First-principles data

* Cd6SeS3Te2 in C2, monoclinic: DFT-LDA (remark: doubtful: it includes the strain energy of another functional's geometry) energy of mixing from Cd3Se2Te and Cd3S2Te in the I-4m2 structure 1.115 meV/atom